First-principles data

## YAgSe$_{2}$(10$\bar{1}$0) slab (P$\bar{3}$m1), 13.9 Å film
optB86b-vdW results
remark: doubtful: it includes the strain energy of another functional's geometry
surface energy per unit area: 0.74 J m⁻²

## Ni$_{2}$TlSe$_{2}$(101) slab (I4/mmm), 11.0 Å film
GGA-PBEsol results
surface energy per unit area: 0.47 J m⁻²

## Ca$_{3}$Pt$_{4}$Si$_{2}$(010) slab (C2/m), 8.5 Å film
SevenNet-0 (machine-learned potential) results
surface energy per unit area: 0.96 J m⁻²

## HfFeGe(001) slab (P4/nmm), 6.2 Å film
r²SCAN results
surface energy per unit area: 1.12 J m⁻²